First-principles data

[DFT-LDA] ordered ZrS0.5Se1.5, 2D sheet, in the Mo2SSe3 lattice (remark: doubtful): DOS within ~0.2 eV of EF = 0.557 states/eV per atom
[vdW-DF-cx] bcc In: DOS within ~0.2 eV of EF = 0.462 states/eV per atom, mean Fermi velocity ⟨vF⟩ = 15.03 10⁵ m/s, shear modulus (VRH average) = 2.83 GPa, aggregate Young's modulus Y (VRH) = 8.29 GPa, single-crystal elastic constant C11 = 38.17 GPa, single-crystal elastic constant C12 = 37.86 GPa [experimental value: In (A6, I4/mmm): shear modulus 3.68 GPa; In (I4/mmm): Young's modulus 10.5 GPa (298 K)]
[DFT (PBEsol)] WHfN2 (P-6m2, hexagonal), uniaxial ε_[0001] = -2.4%, ε⊥ = 0: DOS within ~0.2 eV of EF = 0.371 states/eV per atom
[DFT (PBEsol)] hexagonal FeGe, applied [0001]–[1-100] shear of +1.2%: DOS within ~0.2 eV of EF = 0.769 states/eV per atom, degree of spin polarisation around EF = -56.49 %, maximum local spin moment = 1.347 Bohr magnetons, strain energy per atom = 0.478 meV/atom, tangential stress = 0.917 GPa [experimental value: unstrained FeGe (hexagonal, P6/mmm): ordered moment 1.7 μB (for Fe, neutron diffraction)]